DFT results

PBE+D3(BJ) run on β-HfNCl finished: lowest Γ-point phonon frequency excluding acoustic modes (imaginary reported as negative) = 106.8 cm^-1, direction-averaged optical dielectric constant = 5.166, long-wavelength index of refraction (isotropic average) = 2.273, birefringence Δn (n_e − n_o) = -0.364
PBEsol run on Ti2TaVSi4 (space group Pmmm) finished: lowest Γ-point phonon frequency excluding acoustic modes (imaginary reported as negative) = 62.97 cm^-1
PET-MAD-S 1.6 (machine-learned potential) run on W2Al2BC (space group Amm2) finished: lowest Γ-point phonon frequency excluding acoustic modes (imaginary reported as negative) = 58.72 cm^-1
PET-MAD-S 1.6 (machine-learned potential) run on W4BS (space group I-4m2) finished: lowest Γ-point phonon frequency excluding acoustic modes (imaginary reported as negative) = -97.11 cm^-1
SevenNet-0 (machine-learned potential) run on MoNb5N6 (space group Cmmm) finished: lowest Γ-point phonon frequency excluding acoustic modes (imaginary reported as negative) = -136.2 cm^-1
SevenNet-0 (machine-learned potential) run on PbCaHf2O6 (space group Pmm2) finished: lowest Γ-point phonon frequency excluding acoustic modes (imaginary reported as negative) = -111.5 cm^-1
PET-OMAD-S+D3(BJ) (machine-learned potential) run on CaBe2As2 (space group P-3m1), +2% uniaxial strain along [0001], other dimensions held finished: lowest Γ-point phonon frequency excluding acoustic modes (imaginary reported as negative) = 94.67 cm^-1
SevenNet-0 (machine-learned potential) run on In2GaSb3 (space group Imm2) finished: lowest Γ-point phonon frequency excluding acoustic modes (imaginary reported as negative) = 45.76 cm^-1
PET-OMat-S (machine-learned potential) run on ordered Ge0.5Si0.5O2 (space group Cmmm), +1% biaxial strain in the (001) plane finished: lowest Γ-point phonon frequency excluding acoustic modes (imaginary reported as negative) = 157.7 cm^-1
SevenNet-l3i5 (machine-learned potential) run on SrAl2SnO6 (space group P4/mmm) finished: lowest Γ-point phonon frequency excluding acoustic modes (imaginary reported as negative) = -229.5 cm^-1
MACE-MPA-0 (machine-learned potential) run on Cd2MnSiO6 (space group Fm-3m) (remark: not the ground state) finished: lowest Γ-point phonon frequency excluding acoustic modes (imaginary reported as negative) = -280.0 cm^-1
rev-vdW-DF2 run on WMoSe3Te (space group P3m1), +1.6% biaxial strain in the (0001) plane, other dimensions held finished: lowest Γ-point phonon frequency excluding acoustic modes (imaginary reported as negative) = 23.28 cm^-1
SevenNet-l3i5 (machine-learned potential) run on Ag2Nb2O3Se3 (space group R3) finished: lowest Γ-point phonon frequency excluding acoustic modes (imaginary reported as negative) = -30.84 cm^-1
PET-OMAD-S (machine-learned potential) run on BiSbSe3 (space group C2) finished: lowest Γ-point phonon frequency excluding acoustic modes (imaginary reported as negative) = 39.73 cm^-1
PET-MAD-S 1.6 (machine-learned potential) run on ScGaAl2N4 (space group Pm) finished: lowest Γ-point phonon frequency excluding acoustic modes (imaginary reported as negative) = 157.8 cm^-1
PBE run on V2ReRu (space group Fm-3m) finished: lowest Γ-point phonon frequency excluding acoustic modes (imaginary reported as negative) = 155.6 cm^-1